DFT results

G0W0 from r2SCAN predicts that Ra3Ti2SnO9 (space group P-3m1) (start: r²SCAN, carriers: holes) has an assured hole DOS mass m_dh from single-shot GW of 1.42 mₑ, a N_v*K* (holes, G_0W_0) of 1.2 and an assured hole complexity factor (G0W0) of 1.2.